First-principles data

Ti3CrCN (Amm2), spins parallel; LDA; volume 11.3 Å³/atom
Cu2 Ge1 Te4 Zn1 (Aem2); r2SCAN; volume 27.2 Å³/atom
silver copper iodide AgCu₂I₄ (P-42m), external pressure of 1 GPa; BEEF-vdW; volume 33.2 Å³/atom
C1 N1 Nb1 Ta1 (P2₁/m); PBEsol; volume 10.8 Å³/atom
magnesium scandium oxide MgSc₃O (Cmmm); r2SCAN; volume 18.3 Å³/atom
molybdenum rhenium sulfide MoReS₄ (P-6m2), external pressure of 1.5 GPa; rev-vdW-DF2; volume 17.1 Å³/atom
CePtNi₃Pd intermetallic (Imma); PBEsol; volume 15.0 Å³/atom
Ga4 In3 P3 Sb4 (R3m), external pressure of 2 GPa; PBEsol; volume 26.3 Å³/atom
lithium lead selenide Li₂Pb₂Se₃ (C2/m); optB88-vdW; volume 25.9 Å³/atom
tantalum iridium ruthenium germanide Ta₂Ir₅RuGe₄ (I4/mmm), biaxial ε_∥ = +1.6%, (001) plane; PBEsol; volume 14.7 Å³/atom
C18H12N2S2 (P-1), at 4 GPa; PET-OMAD-S+D3(BJ) (machine-learned potential); volume 8.4 Å³/atom
Mn₂FePt₉ intermetallic (P-3m1); PBEsol; volume 14.5 Å³/atom